DFT results

## cubic NH$_{3}$ (P2$_{1}$3)
r2SCAN+rVV10 and r2SCAN results
electron polaron coupling constant α: 1.40
electron polaron binding energy E$_{p}$: 108 meV
m*$_{pol}$ (electron): 0.65 mₑ
valence-band Fröhlich constant: 4.31
binding energy E$_{pol}$ of a hole polaron: 347 meV
polaronic hole mass: 14 mₑ

## tetragonal MgC$_{2}$ (P4$_{2}$/mnm), conduction electrons
r2SCAN + SOC results
Seebeck coefficient S at T = 300 K and doping concentration 1e+18 cm⁻³: -408 μV/K
Seebeck coefficient S at T = 300 K and doping concentration 1e+19 cm⁻³: -216 μV/K
Seebeck coefficient S at T = 300 K and doping concentration 1e+20 cm⁻³: -70 μV/K

## orthorhombic ZrCoP (Pnma), holes in the valence band
r2SCAN + SOC results
remark: The undoped crystal's own electrons and holes change the coefficient by 10 μV/K or more up to 10²¹ per cm³ at 300 K, up to 10²¹ at 600 K and up to 10²¹ at 900 K, and the second set's often at heavier doping and lower temperature too. Those values, of which some even have their sign reversed, hang on the overlap, and on giving electrons and holes the same relaxation time. r2SCAN can close a real gap. HSE06 gives these bands no gap
(PF/τ)_max (300 K): 6.1 ×10¹⁰ W/(m K² s)
(PF/τ)_max (600 K): 2.8 ×10¹⁰ W/(m K² s)
(PF/τ)_max (900 K): 0.58 ×10¹⁰ W/(m K² s)

## Na3B20 (Cmmm)
r²SCAN results
remark: without LO-TO splitting
top zone-centre optical mode: 1262 cm⁻¹

## triclinic ordered Ge$_{0.1875}$Si$_{0.8125}$ (P1), conduction electrons
HSE06 + SOC results
Seebeck coefficient S at T = 300 K and doping concentration 1e+18 cm⁻³: -498 μV/K
Seebeck coefficient S at T = 300 K and doping concentration 1e+19 cm⁻³: -302 μV/K
Seebeck coefficient S at T = 300 K and doping concentration 1e+20 cm⁻³: -127 μV/K
Seebeck coefficient S at T = 300 K and doping concentration 1e+21 cm⁻³: -41 μV/K

## tetragonal Yb$_{2}$AlSi$_{2}$ (P4/mbm)
r²SCAN results
remark: without LO-TO splitting
top zone-centre optical mode: 405 cm⁻¹

## MgHgTe2 (I-42d), holes
HSE06 + SOC results
(PF/τ)_max (300 K): 6.5 ×10¹⁰ W/(m K² s)
(PF/τ)_max (600 K): 18 ×10¹⁰ W/(m K² s)
(PF/τ)_max (900 K): 34 ×10¹⁰ W/(m K² s)

## Ba2YOsO6 (Fm-3m), at 300 K
r²SCAN results
third- to second-order force ratio F$_{3}$/F$_{2}$ in percent at classical thermal displacements: 16
4ph percentage of the scattering rate of heat-carrying modes: 18
Wigner coherence term as a percentage of total κ$_{L}$: 3

## tetragonal Mg$_{30}$CdZnO$_{32}$ (P4/mmm)
r²SCAN results
frequency of the strongest IR mode: 385 cm⁻¹
intensity of the strongest IR band: 19232 km/mol
combined IR intensity of all vibrational modes: 38351 km/mol
max. polar LO freq.: 713 cm⁻¹

## orthorhombic Nb$_{2}$SbO$_{7}$F (Cmmm)
r²SCAN results
remark: has imaginary modes
minimum phonon frequency (negative if imaginary): -175 cm⁻¹
upper limit of the phonon spectrum: 986 cm⁻¹
ω$_{LO}$,max at Γ: 986 cm⁻¹

## romarchite (SnO)
r2SCAN+rVV10 results
percent expansion of the a axis for 1% volume expansion: 0.11
linear strain along c (%) per 1% increase in volume: 0.77

## orthorhombic Na$_{2}$PdSe$_{2}$ (Cmc2$_{1}$), temperature: 300 K
r²SCAN results
frequency below which phonons contribute 50% of κ$_{L}$: 50 cm⁻¹
frequency below which phonons contribute 90% of κ$_{L}$: 106 cm⁻¹